Calculated properties

compound & space group & case & functional & strong-absorption onset (α = 10 μm⁻¹) [eV] & reflectivity at 589 nm [%] & real refractive index (589 nm) & imaginary part of the refractive index at 589 nm & real refractive index (193 nm) & imaginary part of the refractive index at 193 nm & observed \\
\hline
SrZrTeO6 & P312 & at 6 GPa & DD-r2SCANH & 7.210 & 7.728 & 1.770 & 0.000 & 2.045 & 0.006 & - \\
ScSnIO$_6$ & #149 & - & mBJ & 2.325 & 22.56 & 2.790 & 0.218 & 2.470 & 1.120 & - \\
HfV$_2$WO$_{10}$ & #75 & pressurized to 7.5 GPa & HSE06 & 4.625 & 14.94 & 2.260 & 0.000 & 2.125 & 1.325 & - \\
Al$_2$Ga$_2$Sb$_3$As & #156 & - & r²SCAN & 2.187 & 37.72 & 4.148 & 0.372 & 0.993 & 2.446 & - \\
HgZn5S5Se & P3m1 & - & TASK & 3.907 & 17.08 & 2.409 & 0.004 & 2.747 & 1.121 & - \\
Zn5OTe4 & I-4 & - & HSE06 & 2.652 & 24.80 & 2.974 & 0.160 & 1.880 & 2.236 & - \\
Zn$_5$HgS$_6$ & #1 & using the Zn$_5$HgSe$_6$ cell parameters & PBEsol & 2.746 & 23.50 & 2.856 & 0.256 & 1.993 & 1.992 & - \\
Se & Cmcm & - & rev-vdW-DF2 & 1.153 & 48.50 & 4.397 & 2.241 & 2.145 & 0.960 & Se (amorphous): refractive index = 2.45 (infrared, 1-5 um) \\
TlGaCl$_6$ & #5 & - & r2SCAN+D3(BJ) & 3.212 & 12.76 & 2.112 & 0.000 & 1.745 & 0.474 & - \\
Na$_2$AlH$_5$ & #123 & +3.6% (110) biaxial strain, out-of-plane dimension fixed & PBEsol & 4.383 & 9.756 & 1.908 & 0.001 & 2.050 & 1.771 & - \\
Ca$_2$LuSbO$_6$ & #12 & - & PBE0 & 6.930 & 8.628 & 1.832 & 0.000 & 2.228 & 0.029 & - \\
BaSrSb$_2$O$_6$ & #8 & using the BaSrBi$_2$O$_6$ cell parameters & r²SCAN & 2.102 & 30.13 & 3.360 & 0.478 & 1.988 & 0.943 & - \\